Calculated properties

Co16MoO4(TeO6)4(TeO3)3 (P1)
functional: r²SCAN+U+rVV10
atomic volume: 12.2 Å³ per atom

Sr4PdSe3 (Pm-3m)
functional: r²SCAN+rVV10
atomic volume: 30.2 Å³ per atom

monoclinic NaCu3Hf2O6 (C2/m)
functional: optB86b-vdW
atomic volume: 13.6 Å³ per atom

orthorhombic zinc uranate (Imma)
functional: r2SCAN
atomic volume: 12.4 Å³ per atom